Calculated properties

* bare TiN(100), reaction pyridine → C5H4N* + H* (by C-H scission, on the surface's metal atoms), 1.16 nm² cell: r²SCAN+rVV10 (remark: its electronic state is in doubt) dTS(C–H) of the bond cleaved in the reaction 1.75 Å, lower limit on the imaginary-mode wavenumber at the TS 502 cm-1, ZPE(TS) − ZPE(separated reactants) -0.17 eV